Calculated properties

Pt3SeS2 in C2/c, temperature: 300 by r²SCAN -> c-axis phonon thermal conductivity κph at T = 300 K (Boltzmann transport equation, r²SCAN meta-GGA) 40.28 W/m·K
GeTe3 in P4/mmm by r2SCAN+rVV10 -> E_form 0.1 eV per atom
La3RhAu5In3 in P3m1 by r²SCAN -> volume per atom 24 Å^3/atom
WPt in Pmma by r²SCAN -> G 159 GPa, elastic modulus 410 GPa
OsPtP4 in P21/c by r²SCAN -> E_form -0.6 eV per atom
PbSn2O6 (210) in P42/mnm by r²SCAN -> specific surface energy 1.4 J m⁻²
Zr6CO2 in P-31m by r²SCAN -> bulk modulus K 166 GPa
orthorhombic CaVO3 in Pnma by r2SCAN+U, with HSE06's ε∞ -> total (electronic + ionic) dielectric constant 58
Sc4S3 in R-3m, spin-orbit: if heavy by isotropic Eliashberg theory in r2SCAN -> superconducting Tc within the isotropic approximation to Eliashberg theory 0.1 K
K3Zn7TlSn6Sb10 in R3c by HSE06 -> calculated smallest valence-to-conduction band separation at the same k-point 0.85 eV, D_calc 5.41 g/cm3, formation energy ΔEcp relative to the most competing phases 35 meV per atom
niobium disulfide in C2/m by r2SCAN+rVV10, from the Fermi surface -> average plasma frequency ωp 2.88 eV
Ca2FeMo3O12 in C2/c by r2SCAN+U -> G 33 GPa, elastic modulus 88 GPa
Al2Zr5O13 in P2/m by r2SCANh -> magnetization M 0.0 μ_B/atom
ordered Na0.5Li0.5BC in P63/mmc by r²SCAN -> G 127 GPa, elastic modulus 298 GPa
magnesium germanium nitride in P-4m2, temperature: 300 by Boltzmann equation in PET-MAD, on a structure that the potential relaxed and DFT didn't -> average lattice thermal conductivity at 300 K from the Boltzmann transport equation with a machine-learned potential 102.91 W/m·K, MLIP-BTE lattice thermal conductivity κL in the best-conducting direction at 300 K 113.36 W/m·K, Boltzmann-transport lattice thermal conductivity κl along the poorest-conducting direction at 300 K from a machine-learned force field 82.03 W/m·K, κL anisotropy (max/min) at 300 K from the phonon BTE with an ML potential 1.38, mean phonon thermal conductivity κph at 300 K for isotopically pure material (Boltzmann transport, machine-learned force field) 125.08 W/m·K, average fractional linewidth Γ/ω at T = 300 K from the phonon BTE with an ML potential 0.30 %
TlCu3S2 in Pbcn by r²SCAN -> G 10 GPa, elastic modulus 28 GPa